Computed values

Q: What does a learned potential, on a structure that the potential relaxed and DFT didn't give for NaBiAl2O6 (R3)?
A: The formation energy from a machine-learning potential on its own relaxed structure without DFT relaxation is -2.247 eV per atom and the MLIP energy above competing phases (MLIP-relaxed structure, no DFT relaxation) is 126 meV/atom.